DFT results

DFT-r2SCAN gives defect complex V_O + 2 H near the heterointerface of an amorphous HfO$_{2}$ film on amorphous InGa$_{3}$Zn$_{2}$O$_{8}$ (5.8 Å into the amorphous HfO2 from interface 1) (remark: one site in one model; a lower structure may be missing; the passivant doesn't stay bonded at the defect; not checked against measurements) a binding energy (positive if bound) relative to 2 separate atoms of interstitial H 3.8 Å into the amorphous HfO$_{2}$, Fermi level at the VBM of amorphous InGa$_{3}$Zn$_{2}$O$_{8}$ of -0.58 eV, an energy gained by binding 2 separate interstitial H atoms from 3.8 Å into a-HfO$_{2}$ (positive if bound), E$_{F}$ at the middle of the a-InGa$_{3}$Zn$_{2}$O$_{8}$ band gap of -0.58 eV and a binding energy relative to 2 separated H interstitials 3.8 Å deep in amorphous HfO$_{2}$ (positive for binding), with the Fermi level at the a-InGa$_{3}$Zn$_{2}$O$_{8}$ CBM of -0.58 eV.